CrPt2Au [No. 123]; r²SCAN; average partial charge on chromium by Bader partitioning: 1.15 e; average partial charge on platinum by Bader partitioning: -0.44 e; average partial charge on gold by Bader partitioning: -0.27 e
Cs3Rb2Cl3F2 [No. 139]; r2SCAN+rVV10; mean atoms-in-molecules (AIM) basin volume for Cs: 40.8 Å3; mean atoms-in-molecules (AIM) basin volume for Rb: 27.3 Å3; mean atoms-in-molecules (AIM) basin volume for Cl: 43.0 Å3; mean atoms-in-molecules (AIM) basin volume for F: 17.3 Å3
LiFeF5 [No. 15]; r2SCAN+U; mean atoms-in-molecules (AIM) basin volume for Li: 3.2 Å3; mean atoms-in-molecules (AIM) basin volume for Fe: 6.4 Å3; mean atoms-in-molecules (AIM) basin volume for F: 14.3 Å3
Fr2Li2HfTe4 [No. 21]; HSE06; theoretical Eg: 2.6 eV